Simulation summary

DFT-PBEsol gives Si₂Se₃S (C2, no. 5) a calculated density of 3.675 g/cm^3, a mean nearest-neighbour (NN) spacing of 2.223 Å, a unit cell dimension a of 10.52 Å, a b of 5.773 Å, a unit-cell parameter c of 5.680 Å and an angle between the a and c axes of the conventional cell of 121.6 °. rSCAN predicts that a sheet of WMoTe4 has a density of states within about 0.4 eV of the Fermi energy of 0.203 states/eV per atom. DFT-PBEsol predicts that the neutral V_{N} defect (site 2 of 4) in YScAl₄N₆ (Cm, no. 8) (36-atom cell, from the pure elements) has a formation energy of 4.69 eV. DFT (LDA) gives the (111) face of purple plague (Al₂Au) (10.4 Å film) (remark: doubtful) a density of states within about 0.2 eV of the Fermi energy of 0.486 states/eV per atom.